First-principles data

Q: What does HSE06+D3(BJ) give for TaPt2S2Se4 (P3m1) (+1% uniaxial strain along [11-20])?
A: The DOS near E_F (about ±0.2 eV) is 0.191 states/eV per atom.

Q: What does WC give for Ba2PbAl (R3m)?
A: The DOS near E_F (about ±0.2 eV) is 0.738 states/eV per atom and the mean magnitude of the group velocity on the Fermi surface is 3.469 10⁵ m/s.